Computed values

DFT (r2SCAN) predicts that Ag3CsK2Sb2 (No. 166) (in the unit cell of RbK2Ag3Sb2) (remark: without LO-TO splitting) has a highest Γ-point phonon frequency of 204 1/cm.
DFT (r2SCAN) gives barium metatantalate (BaTa2O6) (No. 162) (-1.5% equibiaxial strain in (11-20)) an energy relative to the unstrained structure of 2.922 meV atom⁻¹ and an average in-plane stress (tensile positive) of -2.002 GPa.
rVV10 predicts that Br3HgLi (No. 12) (-1% equibiaxial strain in (001)) has an energy relative to the unstrained structure of 0.488 meV atom⁻¹ and an average in-plane stress (tensile positive) of -0.271 GPa.
DFT (r2SCAN) gives GeO6SiSn (No. 149) (-4.5% equibiaxial strain in (0001)) a static ε_r of 10.5.
HISS gives GdInTm (No. 194) a calculated band gap E_g of 0.00 eV.
DFT (r2SCAN) gives Fe2InGe (Fm-3m) (remark: not the ground state) a magnetic moment per atom of 1.11 μB/atom.
DFT (r2SCAN) predicts that foordite (tin niobate) (-1.5% equibiaxial strain in (001)) has a maximum first-shell Sn–neighbour separation r_max of 2.379 Å and an out-of-plane strain normal to (001) of 1.201 %.
hybrid DFT (HSE06) predicts that C2SiZr (No. 156) (external pressure of 5 GPa) has a calculated minimum direct band gap of 1.403 eV.